[GGA-PBEsol] AlGa2BP4 (space group #111): theoretical smallest valence-to-conduction band gap at the same k-point = 1.101 eV
[MACE-MPA-0+D3(BJ) (machine-learned potential)] In6NP4As (space group #146): formation energy = -0.12 eV per atom
[PET-OMat-S (machine-learned potential)] TaCs3O2S2 (space group #44): wavenumber of the lowest-lying optical phonon at the Brillouin zone centre (negative if imaginary) = 37.97 cm-1
[GGA-PBEsol] CsRbMg2P2 (space group P4mm) (remark: without LO-TO splitting): ω_max(Γ) = 331 cm-1
[PET-OMat-S (machine-learned potential)] HgGa4Sb4Te (space group R3m): wavenumber of the lowest-lying optical phonon at the Brillouin zone centre (negative if imaginary) = 20.84 cm-1
[GGA-PBEsol] PbHgCu2S2Se2 (space group #42) (remark: without LO-TO splitting): ω_max(Γ) = 286 cm-1
[HSE06+BSE] Sn2Zn2GeO8 (space group #5): refractive index n at 589 nm with electron-hole interaction = 2.028
[LDA+U] SrMgTi2O6 (space group Fm-3m) (remark: doubtful: the cell and its end members may not have kept one structure): mixing energy relative to SrTiO3 and MgTiO3 in the Pm-3m structure = 5.106 meV atom⁻¹